Computed values

Compound, Space group, Functional, Remark, Excess enthalpy over a mechanical mixture of P4/mmm TaMnRh₆ and P4/mmm TaMnNi₆ [meV/atom]
Rh₃Ni₃MnTa, Amm2, r²SCAN+rVV10, doubtful: it includes the strain energy of another functional's geometry, -9.891